First-principles data

When a neutral titanium antisite on the lithium site (Ti_Li) in orthorhombic Li2TiO3 (lithium metatitanate) [Immm] (pure-element reservoirs, 30-atom supercell) is calculated with PBEsol, the formation energy is -0.62 eV.